the short-circuited Pd/o-HfO₂/Pd heterostructure (polar Pca2_1 phase, all layers (111)-oriented) (single-domain film of 6 cation layers, sharp interfaces, fcc Pd electrodes strained to the film lattice, P relative to cubic fluorite) was studied in PBEsol on r2SCAN+rVV10 geometries (remark: the same calculation in r2SCAN+rVV10 missed its lab check; includes any change in the interface's bonding), where its ferroelectric modulation of the electron barrier height (polarisation away from minus towards the electrode) equals 0.16 eV.
Within DD-r2SCAN, the Zn_{Al} defect in AlAs (aluminum arsenide) (lowest-energy configuration for each charge state) (remark: not checked against measurements) is found to have a (0/−) level relative to the valence band maximum of 0.22 eV, a pressure coefficient of the energy separation from the VBM up to the (0/-1) level of 1 meV/GPa and a pressure coefficient of the energy separation from the (0/-1) level up to the CBM of -19 meV/GPa.
the 1:1 reaction of aqueous [WO₄]²⁻ with dissolved C₂H₆O₂ yielding [WO₃(C₂H₄O₂)(H₂O)]²⁻ (ligand, in any protonation state: ethylene glycol) was studied in r2SCAN-D4/SMD//B3LYP-D4 with 12 explicit outer waters (remark: not checked against measurements, and ωB97M-V/SMD's mean absolute error on binding constants is 2.5 log units), where its log_10 K (25 °C) equals -0.6.
Within RPBE//rev-vdW-DF2, PF₃* dissociation to PF₂* + F* on the CoSi₂(110) surface exposing both Co and Si is found to have a transition-state energy relative to the adsorbed reactant of 0.99 eV and a TS energy vs. gas-phase reactant of 0.05 eV.
the acid dissociation [Cu(CH₂N₅)₂(H₂O)₃] ⇌ [Cu(CH₂N₅)₂(OH)(H₂O)₂]⁻ + H⁺ in water (ligand, in any protonation state: 5-aminotetrazolate) was studied in r2SCAN-D4/SMD//B3LYP-D4 with 12 explicit outer waters (remark: the same calculation in ωB97M-V/SMD missed its lab check; the method's mean absolute error on like measurements is 2.6 log units), where its pKa (25 °C) equals 4.7.
Within r2SCAN on r2SCAN+rVV10 geometries, an N atom (in C4H10N; bonded to 2 C, and to Si of the surface) of reacted SiH2(NEt2)2 (split into C4H12NSi (on Si) and C4H10N (on Si)) on bare (100)-oriented silicon surface with asymmetric dimers in a primitive (2×2) pattern (adsorption density 0.42 nm⁻²) (remark: other products may be lower) is found to have a N Bader charge (ground state) of -1.56 e, a QTAIM charge of N in the presence of the core hole, including the hole's charge of -1.35 e and a Bader electron gain ΔN of the adsorbate in response to core ionization (overestimates the transferred charge) of 0.27.
Within r2SCAN on r2SCAN+rVV10 geometries, the reaction Ge-Ge + H2S → Ge-SH + H-Ge of one molecule with one Ge-Ge bond in a-GeSe (bond length 2.6 Å at one typical site, Ge under attack bonded to 3 Se and 1 Ge, leaving Ge to 2 Se and 1 Ge, inclined 94° and 103° to the bond) (remark: not checked against measurements; a learned potential made the glass; other bonds change too) is found to have a reactant complex energy with respect to the isolated molecule and the empty glass of 1.16 eV.
an O vacancy with added F near the interface of orthorhombic Hf0.5Zr0.5O2(100) on amorphous Al2O3 (0.7 Å into the amorphous Al2O3 from interface 1) was studied in HISS (remark: one site in one model; not checked against measurements), where its energy gain on capture of a free F atom (positive if bound) without change of the charge state +1 equals 7.05 eV and its binding energy (positive if bound) relative to a free F atom (Fermi level at the CBM of orthorhombic Hf0.5Zr0.5O2) equals 6.12 eV.
Within r2SCAN+rVV10, a free-standing rock-salt (Fm-3m) GaN(100) slab with 8 cation layers ((2×2) surface cell of 36 Å², 2 H₂O adsorbed per side) (remark: not checked against measurements; it may have no barrier to the lower form; only metastable) is found to have a surface stress component parallel to the 5.96 Å lattice vector (positive = tensile) of -0.72 N/m, an in-plane surface stress normal to the 5.96 Å lattice vector (positive = tensile) of -0.72 N/m and a magnitude of the shear component of the surface stress along the 5.96 Å axis of 0.00 N/m.
A Sn_{In}-Mg_{In} pair in c-In₂O₃ (charge +1, spin 1/2, on the In site with 6 O at a mean 2.18 Å and the In site with 6 O at a mean 2.19 Å, about C1 symmetry, nucleus: O with 1 Mg at 2.09 Å and 2 In at 2.29 Å, with the most spin) was studied in r2SCAN on HSE06 geometries (remark: in a test radical the isotropic part was over 25% off the all-electron value), where its a_iso(¹⁷O) equals -84.0 MHz and its ¹⁷O dipolar hyperfine coupling T (A∥ = a_iso + 2T) equals -99.5 MHz.
An O atom (bonded to 4 In; 3.88 Å from the defect) at interstitial H (charge +1; as a hydroxyl; nearest metals Zn at 2.4 Å, In at 2.6 Å, Zn at 2.7 Å, In at 2.7 Å and In at 2.8 Å) in amorphous In-Zn-O with In:Zn = 5:1 was studied in DFT (r2SCAN) (remark: not checked against measurements; a learned potential made the glass; without the cell's charged background, about 0.2 eV higher per unit of positive charge; with the core hole its sign may differ), where its O 1s XPS binding energy shift (initial-state approximation) referenced to the mean of all O sites in the defect-free film equals 0.16 eV and its change in the atom's initial-state O 1s binding energy on introducing the defect equals 0.14 eV.
cleavage of WO₂Cl₂* into WOCl₂* + O* on a tetragonal WSi₂(112) slab terminated by Si and pre-covered by 4.0 N(CH₃)₂ per nm² (surface cell area 1.24 nm²) was studied in RPBE//rev-vdW-DF2 (remark: the surface itself rearranges; the layer rearranges into a higher form than its reference, and a lower one may exist; the reactant is unbound in this method, so this means little), where its transition-state energy relative to the adsorbed reactant equals 0.85 eV.
antipolar orthorhombic (Pbca) HfO2 with La on 6.25% of the cation sites and compensating vacancies on 1.56% of the O sites, with the dopants filling adjacent cation planes in turn, normal to the polar phase's b axis (stress-free, Hf30La2O63 cell) was studied in DFT (PBEsol) (remark: not checked against measurements), where its energy above the polar orthorhombic phase (Pca2_1) equals -14.4 meV per formula unit.
Within ωB97M-V//ωB97X-D3(BJ), gaseous Ti(NMe2)3(O2CH) (name: tris(dimethylamido)(formato)titanium) (remark: not checked against measurements) is found to have a vertical ionisation energy (VIE) of 7.79 eV, an adiabatic ionisation potential (AIP) of 6.91 eV, an AEA of 0.95 eV and a vertical photodetachment energy of the anion of 1.46 eV.
the surface reaction Si₃H₈_ad → SiH₃SiH₂SiH₂_ad + H_ad on Si-terminated TaSi₂(101̄2) in the presence of 6.5 coadsorbed I per nm² (surface cell area 1.53 nm²) was studied in harmonic transition-state theory on rev-vdW-DF2 (remark: this method missed its lab check on clean surfaces' barriers; the surface itself rearranges; the search may have missed a lower arrangement of the layer; the barrier may be far too high, as the top wasn't joined to the reactant; no saddle, as the path falls straight to the products; further bonds break past the saddle), where its log10 γ (reaction probability per gas-phase collision with the surface, no blocking by the layer, 300 °C) equals -17.8.
Within hybrid DFT (HSE06), Ta on Hf's site next to Zr on Hf's site in HfO2 (Pca21) (charge -1, spin 1, about C1 symmetry, nucleus: Ta with 7 O at 2.12 to 2.30 Å, part of the defect and with the most spin) (remark: transition-metal guests' couplings missed their lab check; the electron may be partly the host's own; the orbital term is left out, and may be large; the isotropic part lacks core polarization; in a test radical the isotropic part was over 25% off the all-electron value) is found to have an axial component b of the ¹⁸¹Ta hyperfine tensor (A∥ = A_iso + 2b) of 15.7 MHz.
Within r2SCAN-D4//rev-vdW-DF2, solid Cu(C14H20O2)2 (C14H20O2 has SMILES CC(C)(C)C1=CC=C(C(C)(C)C)C(=O)C1=O) (molecular crystal, SG P21/c, 2 f.u./primitive cell) (remark: the same calculation in rev-vdW-DF2 missed its lab check on differences between like compounds) is found to have a sublimation energy excluding zero-point and thermal contributions of 152.6 kJ/mol, a heat of sublimation at 298 K (approximated as static energy − 2RT) of 147.7 kJ/mol and a D4 London dispersion contribution to the sublimation energy (no vibrations) of 109.0 kJ/mol.
An ordered alloy with S substituting for 1 of 16 Ge atoms in Ge (Fd3̄m) (F4̄3m Ge₁₅S cell, zero net charge, (111)[112̄] shear deformation with all other strains free to relax) was studied in DFT (r2SCAN), where its bond distance r_Ge–S (bond with the largest elongation, shear strain 31.5%) equals 2.977 Å.
Within HSE06 ΔSCF on r2SCAN geometries, a Hᵢ-B_{In} pair in InP (indium phosphide) (charge -1, atom: P with 3 In at 2.52 Å, 2.3 Å from the defect) (remark: such values missed their lab check, which had only other elements; one k-point can split like atoms by about 0.3 eV) is found to have a P 2p core-level binding energy shift from the defect-free crystal of -0.86 eV.
Within hybrid DFT (HSE06), interstitial Pt in α-Al2O3 (R-3c) (charge +1, spin 1/2, about C1 symmetry, nucleus: Pt with 5 O at 2.02 to 2.31 Å and 1 Al at 2.19 Å, part of the defect and with the most spin) is found to have a ∫(ρ↑ − ρ↓) dV over the atom's Voronoi cell of 0.666 electrons, a net s-electron spin within the atom's projector augmented-wave sphere of -0.007 electrons, a Np↑ − Np↓ in the atom's PAW sphere of 0.004 electrons and a d contribution to the site's PAW-sphere spin magnetisation of 0.668 electrons.
O2 adsorbed on bare WC(0001), ending in W (coverage 1.14 per nm², intact) was studied in vdW-DF2 (remark: the same calculation in r2SCAN+rVV10 missed its lab check; at best metastable, as a reacted form is lower in r2SCAN+rVV10), where its ΔE_ads (negative means binding) equals -1.20 eV.
Within DD-PBE0 on HSE06 geometries, a F_{O}-Ca_{Y} pair in cubic Y₂O₃ (charge -1, spin 1/2, on the Y site with 6 O at a mean 2.28 Å, about C1 symmetry, nucleus: Y with 5 O at 2.22 to 2.33 Å and 1 F at 2.42 Å, 4.0 Å from the atom with the most spin) is found to have a ∫(ρ↑ − ρ↓) dV over the atom's Voronoi cell of 0.136 electrons.
An Y_{Al}-Ti_{Al} pair in AlN (aluminum nitride) (charge 0, spin 1/2, about Cs symmetry, nucleus: Al with 4 N at 1.87 to 1.91 Å, 2.95 Å from the atom with the most spin, mean of 2 alike) was studied in PBEsol on HSE06 geometries, where its quadrupole coupling constant CQ(²⁷Al) equals -2.79 MHz and its ∫(ρ↑ − ρ↓) dV over the atom's Voronoi cell equals 0.006 electrons.
Within HSE06 on r2SCAN geometries, an O atom (bonded to 1 Ga and 2 Zn; 3.10 Å from the defect) at an O vacancy (charge +2; the missing O was bonded to 1 Ga and 3 Zn; nearest metals Zn at 2.4 Å, Zn at 2.5 Å, Zn at 2.6 Å, Ga at 2.7 Å and In at 3.1 Å) in amorphous In-Ga-Zn oxide (In:Ga:Zn = 3:2:1) (remark: such values missed their lab check; a learned potential made the glass) is found to have a C_Q(¹⁷O) of 4.12 MHz.
The reaction In-O + NH3 → In-NH2 + H-O of one molecule with one In-O bond in a-InGaZnO₄ (one representative scissile bond (2.14 Å), attacked In centre bound to 6 O, leaving-group O bound to 1 Ga and 2 In at 120° and 131° to the scissile bond) was studied in r2SCAN+rVV10 (remark: barely checked against measurements; a learned potential made the glass; other bonds change too; probably about 0.2 eV too low, to judge by coupled cluster on molecules; the search is unsure in glasses with a metal), where its energy of the transition state with respect to the separated reactants (free molecule and glass) equals 2.06 eV and its E_act with respect to the molecule's most favorable state next to the bond equals 0.42 eV.
Within HSE06+D3(BJ)//r2SCAN+rVV10, Pd/GaAs(110) (single adatom, bare surface) (without surface reaction) (remark: the same calculation in r2SCAN+rVV10 missed its lab check) is found to have a single-atom adsorption strength relative to the gas-phase atom (higher = more strongly bound) of 3.50 eV.
an oxygen vacancy with 2 nearby Hf replaced by 2 Al, near the interface of monoclinic HfO₂(001) with amorphous SiO₂ (m-HfO₂ side of interface 1, defect-interface separation 0.2 Å) was studied in hybrid DFT (HSE06) (remark: one site in one model; a nearby site is lower; a lower state of another sort isn't counted; this method missed its lab check), where its trap energy above the monoclinic HfO₂ valence band, +1/0 transition equals 1.08 eV and its trap energy above the monoclinic HfO₂ valence band, 0/-1 transition equals 4.14 eV.
a Pca2_1 Hf₀.₅Zr₀.₅O₂ (011) slab in vacuum (12 cation layers) (polar axis along c, alternating Hf and Zr planes, clean surfaces) was studied in r2SCAN+rVV10 (remark: not checked against measurements; it may have no barrier to the lower form; only metastable; the k-mesh can miss a band edge), where its Eea relative to the bulk conduction-band edge (positively polarised face) equals 0.42 eV and its electron affinity χ of the negatively poled surface, referenced to the bulk conduction band minimum equals 3.41 eV.
Within PBEsol ΔSCF on r2SCAN+rVV10 geometries, a Cl atom (in Cl3V; bonded to V) of the adsorbed product of the step O-H* + VCl4 → O-VCl3* + HCl on OH-terminated α-cristobalite SiO₂(101) bearing 4.9 single Si–OH groups per square nanometer (adsorption density 0.61 nm⁻²) (remark: not checked against measurements; the product may have lower forms) is found to have a Cl 2p3/2 core-level shift (CLS) from the line of Cl bound to H in gas-phase HCl of -3.19 eV.
Within DFT (LDA), Y,W-codoped polar orthorhombic ZrO₂ (Pca2₁) with 6.25% Y and 3.12% W on the cation sites (unstressed, disorder represented by a single Zr₂₉Y₂WO₆₄ quasirandom cell) (remark: not checked against measurements) is found to have a lattice parameter a of 5.221 Å, a b lattice parameter of 5.028 Å and a c of 5.043 Å.
An O atom (neighbours Ga at 1.83 Å (which has 4 O), Ga at 1.92 Å (4 O), Ga at 1.96 Å (3 O); 3.3 Å from the defect) at an O vacancy (charge 0; the missing O was bonded to 3 In and 1 Ga; nearest metals Ga at 1.6 Å, In at 2.1 Å, In at 2.6 Å, In at 2.6 Å and Ga at 3.6 Å) in amorphous In-Ga-O with In:Ga = 1:1 was studied in r2SCAN with a full core hole (remark: such values missed their lab check; a learned potential made the glass), where its O K-edge NEXAFS onset shift referenced to the same atom without the defect equals -0.41 eV and its change in oxygen K-edge X-ray absorption centroid energy from that of the same atom without the defect equals -0.02 eV.
The Cu_{Ti} defect in anatase TiO₂ (spin magnetic moments of 5 and 4 μB in charge states +2 and +1, respectively) was studied in hybrid DFT (HSE06) (remark: the same atoms are lower as another defect; the host also self-traps holes; such energies were too low in their lab check), where its vertical optical ionization energy, hole to the valence band, initial charge state +2 equals 1.74 eV.